[TASK on r2SCAN geometries] As-substituted SnO2 (P42/mnm, Sn-site dopant fraction x = 6.25%, N_As = 1.7×10²¹ cm⁻³), periodic array of neutral dopants, at the undoped r2SCAN lattice, no spin-orbit coupling (remark: the same calculation in HSE06 missed its lab check): optical effective mass along the c axis (undoped host, rigid bands, same electron concentration) = 0.406 m0, Drude effective mass transverse to the c axis of the dopant-free host with the same number of electrons in rigid bands = 0.490 m0
[r2SCAN on r2SCAN+rVV10 geometries] 2H-MoS2 (P63/mmc) with 12.5% of the Mo atoms replaced by V (2.3×10²¹ cm⁻³), bulk layered crystal, periodic array of neutral dopants, at the undoped r2SCAN+rVV10 lattice, no spin-orbit coupling (remark: the same calculation in HSE06 missed its lab check): optical effective mass along c of the undoped host in the rigid-band approximation at the same hole concentration = 1.17 m0, Drude optical mass transverse to c for the rigid valence bands of the undoped host with the same number of holes = 0.885 m0